Q: What does PBEsol on HSE06 geometries give for Os on the Hf site in monoclinic HfO₂ (P2₁/c) (spin-1/2 center with charge +3 and roughly C1 symmetry)?
A: The net spin on all the Hf atoms is 0.02 electrons, the net spin on all the O atoms is 0.42 electrons and the net spin on all the Os atoms is 0.56 electrons.

Q: What does HSE06 on r2SCAN geometries give for a Ga atom (bonded to 4 O; 3.36 Å from the defect) at interstitial H (charge -1; as a hydroxyl; nearest metals Ga at 2.2 Å, Zn at 2.5 Å, Ga at 2.5 Å, Ga at 2.7 Å and Ga at 3.1 Å) in amorphous oxide of Ga and Zn in the atomic ratio 5:1 (remark: such values missed their lab check; a learned potential made the glass; metals trap two of the electrons; includes a lasting rearrangement of the glass)?
A: The quadrupole coupling C_Q of ⁷¹Ga is 8.9 MHz.

Q: What does r2SCAN ΔSCF on HSE06 geometries give for an O atom (bonded to 2 Al at 1.80 to 2.07 Å and 1 Zr at 2.07 Å; 3.0 Å from the defect's centre; 0.9 Å into the amorphous Al2O3 from the interface) at interstitial H (charge -1; 3.1 Å into the amorphous Al2O3 from the interface) in a stack of amorphous ZrO₂ on an amorphous Al₂O₃ substrate (remark: atoms' shifts narrowly missed their lab check; one small model of the interface; includes a wider rearrangement of the stack; includes this model's interface dipole)?
A: The core-level O 1s binding-energy shift (relative to the mean line inside the amorphous ZrO2 without the defect) is 0.50 eV.

Q: What does r²SCAN give for Fe on C's site in 3C-SiC (F-43m) (charge +3, 3 unpaired electrons, Fe relaxed off the site, like an interstitial beside a vacancy)?
A: The distance from Fe to C (the 3 nearest C among the neighbors of Fe and of its starting site) is 2.03 Å, the stretching force constant between Fe and C (the 3 nearest C among the neighbors of Fe and of its starting site) is 7.2 eV/Å², the distance from Fe to Si (the 3 nearest Si among the neighbors of Fe and of its starting site) is 2.22 Å, the stretching force constant between Fe and Si (the 3 nearest Si among the neighbors of Fe and of its starting site) is 10.5 eV/Å², the distance from Fe to Si (the 4th nearest Si among the neighbors of Fe and of its starting site) is 3.59 Å and the stretching force constant between Fe and Si (the 4th nearest Si among the neighbors of Fe and of its starting site) is -0.7 eV/Å².

Q: What does ωB97M-V/SMD//B3LYP-D4 with 12 explicit outer waters give for the aqueous protolytic equilibrium [Hf(C₆H₆O₇)(H₂O)₅]²⁺ ⇄ [Hf(C₆H₅O₇)(H₂O)₅]⁺ + H⁺ (ligand, in any protonation state: citrate) (remark: this method missed its lab check; the method's mean absolute error on like measurements is 1.6 log units)?
A: The pKa at 25 °C is 1.1 and the standard Gibbs energy of reaction at 25 °C is 6.2 kJ/mol.

Task: estimate the G0W0@ωB97X-D3(BJ)//ωB97X-D3(BJ) result for gaseous Te(CF3) (name: (trifluoromethyl)tellurium) (remark: not checked against measurements).
Answer: binding energy of occupied level 7 (counted from the highest, with levels of like energy grouped) 17.0 eV, binding energy of occupied level 8 (counted from the highest, with levels of like energy grouped) 17.8 eV, binding energy of occupied level 9 (counted from the highest, with levels of like energy grouped) 18.3 eV, binding energy of occupied level 10 (counted from the highest, with levels of like energy grouped) 20.3 eV, binding energy of occupied level 11 (counted from the highest, with levels of like energy grouped) 21.0 eV and binding energy of occupied level 12 (counted from the highest, with levels of like energy grouped) 21.4 eV

Q: What does transition-state theory with Eckart tunneling on CCSD(T)//ωB97X-D3(BJ) give for the protonolysis reaction MoO(NH₂)₂Cl₂(g) + NH₃(g) → MoO(NH₂)₃Cl(g) + HCl(g) (remark: the same calculation in ωB97M-V missed its lab check on rates; a lower saddle may exist; its basis overbinds saddles with such heavy atoms, so the barrier is probably too low)?
A: The log10 of the rate constant in cm³ molecule⁻¹ s⁻¹ (100 °C, high-pressure limit) is -21.0, the log10 of the rate constant in cm³ molecule⁻¹ s⁻¹ (200 °C, high-pressure limit) is -19.5, the log10 of the rate constant in cm³ molecule⁻¹ s⁻¹ (300 °C, high-pressure limit) is -18.5 and the log10 of the rate constant in cm³ molecule⁻¹ s⁻¹ (400 °C, high-pressure limit) is -17.8.

Q: What does RPBE at r2SCAN's lattice give for N on the O site next to Na on the Zn site in ZnO (charge -1, C3v symmetry, local vibrational mode: the highest of 2, 2-fold degenerate) (remark: its lab check passed, but had no case like this)?
A: The harmonic wavenumber is 629 cm-1.

Task: estimate the r2SCAN+rVV10 result for an unsupported GaN(100) film (NaCl structure, Fm-3m, 8 cation layers) ((2×2) cell, 3 H₂O(ads)/36 Å² on each side) (remark: not checked against measurements; it may have no barrier to the lower form; only metastable).
Answer: spacing between cation layers 1 and 2 (counted from the surface, mean of both faces) 2.152 Å, spacing between cation layers 2 and 3 (counted from the surface, mean of both faces) 2.106 Å, spacing between cation layers 3 and 4 (counted from the surface, mean of both faces) 2.107 Å and spacing between cation layers 4 and 5 (counted from the surface, mean of both faces) 2.105 Å

Task: estimate the rev-vdW-DF2 result for HCO(a) → CH(a) + O(a) on HfN(100)-Hf/N (remark: not checked against measurements).
Answer: reaction energy (each species adsorbed separately) 0.03 eV

Q: What does GGA-PBEsol give for the band of the antisymmetric C-H stretch of CH3 bonded to N (the 3rd highest in wavenumber of 3 such; one mode per cell) at the reacting site before the step O-H* + (O)2Hf(NEtMe)2* → (O)3Hf(NEtMe)* + HNEtMe (earlier: Hf(NEtMe)4 binds at O-H and loses NEtMe as HNEtMe, then the grafted group loses NEtMe as HNEtMe to another O-H) on amorphous SiO2 with 4.1 OH per nm² (1.5 nm² cell) (remark: not checked against measurements; one small patch, and a learned potential made the glass; rough, from few k-points)?
A: The infrared intensity (per cell, summed over both in-plane directions) is 31 km/mol.

Q: What does LDA on r2SCAN+rVV10 geometries give for a short-circuited W(110)/ZrO₂(001)/W(110) capacitor with a polar Pca2_1 film (8 cation planes thick, bcc W strained to fit the film, abrupt single-domain model, polarization counted from cubic fluorite, with 1/2 O added for each outermost cation at its top interface, polarized toward the top interface) (remark: not checked against measurements)?
A: The shift of the top interface's electron barrier from the stoichiometric interface's is -0.59 eV.